Within MACE-MPA-0 (machine-learned potential), monoclinic InGa2BSb4 [Pm] is found to have a formation energy per atom of 0.10 eV per atom.